First-principles data

| Compound | Space group | Case | Method | Theoretical Eg^dir [eV] |
|---|---|---|---|---|
| NaBiO2 | #15 | -1.5% uniaxial strain parallel to [001] | HSE06@PBE | 2.029 |